DFT results

wurtzite AlN (P63mc), C on N's site next to Zr on Al's site, charge -1, spin 1/2, about Cs symmetry, nucleus: Al with 4 N at 1.87 to 1.93 Å, 2.91 Å from the atom with the most spin, mean of 2 alike / DD-PBE0 on HSE06 geometries / ²⁷Al nuclear quadrupole coupling constant (NQCC): -2.71 MHz / Voronoi spin population of the atom: 0.051 electrons
alpha-aluminum(III) oxide, Al-site Cd, charge 0, spin 1/2, about C1 symmetry, nucleus: Al with 6 O at 1.84 to 1.97 Å, 1.89 Å from the atom with the most spin / PBEsol on HSE06 geometries / ²⁷Al nuclear quadrupole coupling constant (NQCC): -2.50 MHz / Voronoi spin population of the atom: -0.002 electrons